Task: estimate the r2SCAN result for SrAuZn [C2/m, No. 12].
Answer: occupation n_5d per Au atom 9.8, Au 5d-band center vs. EF (occupied states) -4.70 eV, occupation n_3d per Zn atom 10 and Zn 3d-band center vs. EF (occupied states) -7.48 eV

Task: estimate the r²SCAN+rVV10 result for CaLaY2Sb4 [P2/m].
Answer: occupation n_5d per La atom 2.0, occupation n_4f per La atom 0.2, La 4f-band center vs. EF (occupied states) -0.85 eV, occupation n_4d per Y atom 1.9, occupation n_5s per Sb atom 1.6 and Sb 5s-band center vs. EF (occupied states) -8.28 eV